First-principles data

1. O atom elimination from MoOCl2 upon gas-phase electron capture to leave the MoCl2⁻ anion: ωB97M-V//ωB97X-D3(BJ) (remark: not checked against measurements) thermochemical threshold energy at 0 K 4.17 eV
2. S atom elimination from CrS3 upon gas-phase electron capture to leave the CrS2⁻ anion: ωB97M-V//ωB97X-D3(BJ) (remark: not checked against measurements; unsure, as CCSD(T) disagrees; spin-contaminated) thermochemical threshold energy at 0 K -0.54 eV
3. O atom elimination from RuOBr3 upon gas-phase electron capture to leave the RuBr3⁻ anion: CCSD(T)//ωB97X-D3(BJ) (remark: not checked against measurements; a large triples correction) thermochemical threshold energy at 0 K 0.49 eV
4. the gas-phase ion-pair formation e⁻ + MoCpBr → MoBr⁺ + Cp⁻ + e⁻: ωB97M-V//ωB97X-D3(BJ) (remark: not checked against measurements) thermochemical threshold energy at 0 K 9.95 eV